Computed values

At the DFT-PBEsol level, Cd<sub>2</sub>HfTiO<sub>6</sub> (space group R3, #146) shows a photon energy at which the absorption coefficient reaches 10 μm⁻¹ of 3.470 eV, a reflectivity R(λ = 589 nm) of 17.85 %, an index of refraction at 589 nm of 2.463, a k at 589 nm of 0.000, an index of refraction at 193 nm of 2.444 and a k at 193 nm of 1.290.

At the DFT-r2SCAN level, Rh<sub>2</sub>In<sub>2</sub>Sn (100) (space group P4/mbm, #127) (film 3.5 angstroms in thickness) shows an electron work function of 4.2 eV.

According to MACE-MPA-0+D3(BJ) (machine-learned potential), an ultrathin sheet of YFBr<sub>2</sub> (space group Immm, #71) (layer count 3) has an energy of cleavage of 0.2 J/m².

According to TPSS, In<sub>2</sub>AlPAs<sub>2</sub> (100) (space group I-4m2, #119) (film 6.2 angstroms in thickness) has an ionization potential (IP) of 5.1 eV.

At the DFT-r2SCAN level, an Er-on-Pb substitution in PbSe2 (space group I4/mcm, no. 140) (site fraction 1/8) (remark: doubtful) shows a total magnetization of the cell of 2.848 Bohr magnetons and a largest local spin magnetic moment μ<sub>spin</sub> of 2.666 Bohr magnetons.

At the PBEsol+SOC level, TiW<sub>2</sub>Mn (110) (space group F-43m, #216) (film 6.5 angstroms in thickness) shows a surface energy γ of 3.1 J/m².

According to PET-OMAD-S+D3(BJ) (machine-learned potential), a substitutional arsenic impurity at the phosphorus site (As<sub>P</sub>) (next to 2 Al, 1 Ga and 1 P) in ordered Ga<sub>0.5</sub>Al<sub>0.5</sub>P (space group C2/m, #12) (1 of 16 replaced) has a ΔE<sub>sub</sub> of 0.3 eV.

At the DFT-HSE06 level, Rh8LiSn15 (space group Imm2) shows a DOS near E<sub>F</sub> (about ±0.4 eV) of 0.329 states/eV per atom.

According to EAM (force field), Pt<sub>8</sub>Pd (space group I4/mmm, #139) (remark: without LO-TO splitting) has a highest-frequency Γ mode without LO–TO splitting of 170 cm-1.

At the DFT-r2SCAN level, Ca<sub>2</sub>HfZrSb<sub>4</sub> (space group P2/m, #10) shows a DOS near E<sub>F</sub> (about ±0.4 eV) of 0.208 states/eV per atom.

At the DFT (LDA) level, the (101) surface of MoRh3Zn2 (space group P4/mmm) (5.4 Å film) shows an electron work function of 4.6 eV.

At the DFT (LDA) level, an ultrathin sheet of GaCl (space group C2/m, #12) (layer count 4) shows a calculated smallest valence-to-conduction band gap at the same k-point of 0.525 eV.